DFT results

When α-Si3N4 in P31c is calculated with DFT-PBEsol, the hole mass (harmonic mean over directions) is 1.391 m_e. We ran DFT-PBEsol on Mn2SSe in C2/m, monoclinic (+1.6% [001] uniaxial strain, lateral dimensions fixed) and found that its hole mass (harmonic mean over directions) is 0.202 m_e, its largest spin moment on one atom is 4.069 μB, its energy relative to the unstrained cell is 1.616 meV/atom and its uniaxial stress, positive in tension is 2.028 GPa.